Simulation summary

rev-vdW-DF2 run on Pd₃TeSSe₄ (space group P3m1, No. 156), +1% biaxial strain in the (0001) plane finished: calculated VBM–CBM gap = 0.00 eV
hybrid DFT (HSE06) run on yttrium niobium selenide YNbSe₄ (space group C2/c, No. 15), +1.5% biaxial strain in the (100) plane finished: calculated VBM–CBM gap = 0.53 eV
r²SCAN+rVV10 run on V₃S₂Te₄ (space group P3m1, No. 156), spins alternating (11-20) planes finished: calculated VBM–CBM gap = 0.00 eV
WC run on magnesium zinc selenide MgZn₂Se₃ (space group P-3m1, No. 164) finished: calculated VBM–CBM gap = 0.00 eV
hybrid DFT (HSE06) run on 15R-zinc sulfide (space group R3m, No. 160), +2.25% shear strain between [1-100] and [11-20] finished: calculated VBM–CBM gap = 3.40 eV; vs experiment: unstrained ZnS (phase not stated): band gap 3.6 eV (300 K)
RS-DDH run on rubidium lithium gold hydride Rb₂LiAuH₆ (space group I4/mmm, No. 139) finished: calculated VBM–CBM gap = 4.44 eV
LAK run on Ge₆Se₅Te (space group C2/m, No. 12) (remark: doubtful: the gap is so narrow that the bands may be crossed or inverted) finished: calculated VBM–CBM gap = 0.02 eV
DFT (r2SCAN) run on zirconium titanium vanadium telluride ZrTiVTe₆ (space group Cm, No. 8) (remark: not the ground state) finished: calculated VBM–CBM gap = 0.00 eV
r²SCAN+D3(BJ) run on NbSn₂Se₃S₃ (space group R3, No. 146) finished: calculated VBM–CBM gap = 0.00 eV
hybrid DFT (HSE06) run on Ni₁₂AlAgCu₂ intermetallic (space group P-1, No. 2), +3% biaxial strain in the (010) plane finished: calculated VBM–CBM gap = 0.00 eV
HSE06+D3 run on Be₂F₃I (space group Cm, No. 8), +1.5% uniaxial strain along [010], other dimensions held finished: calculated VBM–CBM gap = 6.02 eV
LAK run on TiCo5 (space group F-43m), on the lattice of HfCo5 (remark: doubtful) finished: calculated VBM–CBM gap = 0.00 eV